Computed values

Compound	Functional	Remark	Result
MoSi₂(101)/Ba₂ZnO₃(001) junction	r2SCAN+rVV10	this method failed a lab check: work of separation	work of separation 1.41 J/m²
F-43m ZnS(110) on I-42d ZnGeP2(110)	r2SCAN+rVV10	not checked against measurements	valence band discontinuity ΔEv (positive if higher in ZnS) -1.07 eV; conduction band discontinuity ΔEc (positive if higher in ZnS) 0.24 eV
InP(110)/BeTe(110) heterostructure	HSE	-	valence band discontinuity ΔEv (positive if higher in InP) -0.21 eV
P63/mmc Ti2AlN(0001) on P21212 Pd7Se4(110)	r2SCAN+rVV10	-	work of separation 4.21 J/m²; shortest interatomic distance across the interface 2.44 Å; contact potential Vc -0.40 eV